Formula  Symmetry  Case  Functional  Surface energy averaged over both terminations [J m-2]  Mean tensile surface stress averaged over in-plane directions [N/m]
GaFe₁₄Mn  Cmmm  (001) surface plane, terminated by 2 Fe over 2 Fe and 4 Fe and, on the other side, terminated by MnFe₂Ga over 2 Fe  r²SCAN  2.11  1.4
Y2ScIrGa3Ge2  Amm2  (001) surface, ending in 2 Ge over Sc and, on the other side, ending in Ir over 2 Ga  r²SCAN  1.24  1.8
Rh₂UGe₂  I4/mmm  (101) surface plane, terminated by Rh over Ge and, on the other side, terminated by U over Rh  r²SCAN  1.51  0.8
Au₅Ca  F4̄3m  (111) surface plane, terminated by Au over Au and Ca and, on the other side, terminated by 3 Au over Ca  r²SCAN  0.85  1.6
LaSi₁₀  P6₃/mmc  (101̄0) surface plane, terminated by 2 Si over 2 Si and Si and, on the other side, terminated by Si over La  r²SCAN  0.83  1.8
GaNi₃Mg₂  R3̄m  (011̄2) surface plane, terminated by NiGa over Mg and, on the other side, terminated by Mg over 2 Ni  r²SCAN  1.72  1.5
filled skutterudite Ru₄YP₁₂  -  (211) surface plane, terminated by P over YRu (out of YRu₂) and P and, on the other side, terminated by Ru (out of YRu₂) over P  r²SCAN  1.64  -0.6
ZnAg₂GeTe₄  I4̄  (110) surface plane, terminated by AgGeTe₂ over Te and, on the other side, terminated by Te over AgZn  r²SCAN+rVV10  0.47  0.8